Task: estimate the DFT-PBEsol result for Be-substituted rocksalt MgO (5 Be_Mg per 16-f.u. cell) (lowest arrangement found, stress-free) (remark: not checked against measurements; the rock-salt cell is probably only metastable).
Answer: energy ΔE relative to a phase-separated mixture of 0.687 MgO (B1) and 0.313 BeO (B4) 315.1 meV per formula unit